LDA gives charge-compensated Y/Sc co-doped polar orthorhombic ZrO2 (Pca2_1) with Y on 6.25% and Sc on 6.25% of cation sites and vacancies on 3.12% of O sites (stress-free, one quasi-random Zr28Y2Sc2O62 cell, uniform polarization reversal with oxygen crossing the cation planes, through Pbcm) (remark: the same calculation in r2SCAN+rVV10 missed its lab check; a more distorted form of the stress-free polar phase is lower; real films switch at far lower fields) a theoretical intrinsic coercivity from the steepest slope of the polarization-reversal path, forward of 17.1 MV/cm and a homogeneous-switching coercive field from the path's steepest slope, backward of 17.7 MV/cm. r²SCAN gives Ge-doped polar orthorhombic (Pca2_1) ZrO2 with Ge on 3.12% of the cation sites and uncompensated vacancies on 1.56% of the O sites (stress-free, one quasi-random Zr31GeO63 cell, uniform polarization reversal through the tetragonal structure) (remark: the same calculation in r2SCAN+rVV10 missed its lab check; real films switch at far lower fields) a theoretical intrinsic coercivity from the steepest slope of the polarization-reversal path, forward of 11.1 MV/cm and a homogeneous-switching coercive field from the path's steepest slope, backward of 4.9 MV/cm. r²SCAN predicts that polar orthorhombic (Pca21) HfO2 with In on 6.25% of the cation sites and Ta on 6.25% of the cation sites (stress-free, one quasi-random Hf28In2Ta2O64 cell, uniform polarization reversal through the tetragonal structure) (remark: the same calculation in r2SCAN+rVV10 missed its lab check; real films switch at far lower fields) has a theoretical intrinsic coercivity from the steepest slope of the polarization-reversal path, forward of 17.2 MV/cm and a homogeneous-switching coercive field from the path's steepest slope, backward of 17.4 MV/cm. r²SCAN predicts that La-doped wurtzite GaN with La on 8.33% of cation sites ((0001) film at -1% biaxial strain, one quasi-random Ga44La4N48 cell, uniform polarization reversal through the layered hexagonal structure) (remark: the same calculation in r2SCAN+rVV10 missed its lab check; real films switch at far lower fields) has a theoretical intrinsic coercivity from the steepest slope of the polarization-reversal path, forward of 46.7 MV/cm and a homogeneous-switching coercive field from the path's steepest slope, backward of 48.3 MV/cm. PBEsol gives polar orthorhombic (Pca21) ZrO2 with Ce on 6.25% of the cation sites ((001) film at +1% biaxial strain, one quasi-random Zr30Ce2O64 cell, uniform polarization reversal with the polar and spacer layers swapping roles) (remark: the same calculation in r2SCAN+rVV10 missed its lab check; real films switch at far lower fields) a theoretical intrinsic coercivity from the steepest slope of the polarization-reversal path, forward of 8.4 MV/cm and a homogeneous-switching coercive field from the path's steepest slope, backward of 8.3 MV/cm. LDA gives wurtzite Al0.75Sc0.25N with Ga on 50% of the cation sites (stress-free, one quasi-random Ga24Sc12Al12N48 cell, uniform polarization reversal through the layered hexagonal structure) (remark: the same calculation in r2SCAN+rVV10 missed its lab check; real films switch at far lower fields) a theoretical intrinsic coercivity from the steepest slope of the polarization-reversal path, forward of 22.4 MV/cm and a homogeneous-switching coercive field from the path's steepest slope, backward of 22.0 MV/cm. PBEsol predicts that polar o-ZrO2 with 6.25% of the cations replaced by Y, placed by filling adjacent cation planes normal to its b axis in turn, and 1.56% of the O sites vacant for compensation (stress-free, Zr30Y2O63 cell, uniform polarization reversal with the polar and spacer layers swapping roles) (remark: the same calculation in r2SCAN+rVV10 missed its lab check; real films switch at far lower fields) has a theoretical intrinsic coercivity from the steepest slope of the polarization-reversal path, forward of 7.4 MV/cm and a homogeneous-switching coercive field from the path's steepest slope, backward of 6.3 MV/cm. r2SCAN+rVV10 predicts that Pca2₁ Hf0.5Zr0.5O2 with In on 6.25% and Ta on 6.25% of the cation sites (stress-free, one quasi-random Hf14Zr14In2Ta2O64 cell, uniform polarization reversal through the tetragonal structure) (remark: this method missed its lab check; real films switch at far lower fields) has a theoretical intrinsic coercivity from the steepest slope of the polarization-reversal path, forward of 13.5 MV/cm and a homogeneous-switching coercive field from the path's steepest slope, backward of 14.7 MV/cm. PBEsol predicts that charge-compensated La/Al co-doped polar orthorhombic HfO2 (Pca2_1) with La on 3.12% and Al on 3.12% of cation sites and vacancies on 1.56% of O sites (stress-free, one quasi-random Hf30LaAlO63 cell, uniform polarization reversal with the polar and spacer layers swapping roles) (remark: the same calculation in r2SCAN+rVV10 missed its lab check; another path to the same state is lower; real films switch at far lower fields) has a theoretical intrinsic coercivity from the steepest slope of the polarization-reversal path, forward of 13.1 MV/cm and a homogeneous-switching coercive field from the path's steepest slope, backward of 13.4 MV/cm. PBEsol predicts that polar orthorhombic (Pca21) Hf0.5Zr0.5O2 with Al on 6.25% of the cation sites and compensating vacancies on 1.56% of the O sites ((001) film at -2% biaxial strain, one quasi-random Hf15Zr15Al2O63 cell, uniform polarization reversal through the tetragonal structure) (remark: the same calculation in r2SCAN+rVV10 missed its lab check; real films switch at far lower fields) has a theoretical intrinsic coercivity from the steepest slope of the polarization-reversal path, forward of 8.9 MV/cm and a homogeneous-switching coercive field from the path's steepest slope, backward of 5.3 MV/cm. r2SCAN+rVV10 gives Sc-doped wurtzite GaN with Sc on 8.33% of cation sites ((0001) film at +2% biaxial strain, one quasi-random Ga44Sc4N48 cell, uniform polarization reversal through the layered hexagonal structure) (remark: this method missed its lab check; real films switch at far lower fields) a theoretical intrinsic coercivity from the steepest slope of the polarization-reversal path, forward of 33.2 MV/cm and a homogeneous-switching coercive field from the path's steepest slope, backward of 33.2 MV/cm. LDA predicts that polar orthorhombic (Pca21) ZrO2 with Ba on 3.12% of the cation sites and compensating vacancies on 1.56% of the O sites ((001) film at +1% biaxial strain, one quasi-random Zr31BaO63 cell, uniform polarization reversal with the polar and spacer layers swapping roles) (remark: the same calculation in r2SCAN+rVV10 missed its lab check; real films switch at far lower fields) has a theoretical intrinsic coercivity from the steepest slope of the polarization-reversal path, forward of 16.3 MV/cm and a homogeneous-switching coercive field from the path's steepest slope, backward of 10.0 MV/cm. PBEsol gives wurtzite AlN with Zn on 6.25% of the cation sites and Mo on 2.08% of the cation sites (stress-free, one quasi-random Al44Zn3MoN48 cell, uniform polarization reversal through the layered hexagonal structure) (remark: the same calculation in r2SCAN+rVV10 missed its lab check; real films switch at far lower fields) a theoretical intrinsic coercivity from the steepest slope of the polarization-reversal path, forward of 24.0 MV/cm and a homogeneous-switching coercive field from the path's steepest slope, backward of 24.9 MV/cm. PBEsol predicts that Sc-doped wurtzite AlN with Sc on 25% of cation sites ((0001) film at +2% biaxial strain, one quasi-random Al36Sc12N48 cell, uniform polarization reversal through the layered hexagonal structure) (remark: the same calculation in r2SCAN+rVV10 missed its lab check; real films switch at far lower fields) has a theoretical intrinsic coercivity from the steepest slope of the polarization-reversal path, forward of 14.4 MV/cm and a homogeneous-switching coercive field from the path's steepest slope, backward of 14.0 MV/cm. r²SCAN predicts that polar orthorhombic (Pca21) Hf0.5Zr0.5O2 with Y on 6.25% of the cation sites and compensating vacancies on 1.56% of the O sites ((001) film at -1% biaxial strain, one quasi-random Hf15Zr15Y2O63 cell, uniform polarization reversal with oxygen crossing the cation planes, through Pbcm) (remark: the same calculation in r2SCAN+rVV10 missed its lab check; real films switch at far lower fields) has a theoretical intrinsic coercivity from the steepest slope of the polarization-reversal path, forward of 18.2 MV/cm and a homogeneous-switching coercive field from the path's steepest slope, backward of 17.6 MV/cm. PBEsol predicts that polar orthorhombic (Pca21) HfO2 ((011) film at +2% biaxial strain, uniform polarization reversal with oxygen crossing the cation planes, through Pbcm) (remark: the same calculation in r2SCAN+rVV10 missed its lab check; real films switch at far lower fields) has a theoretical intrinsic coercivity from the steepest slope of the polarization-reversal path, forward of 16.9 MV/cm and a homogeneous-switching coercive field from the path's steepest slope, backward of 16.9 MV/cm.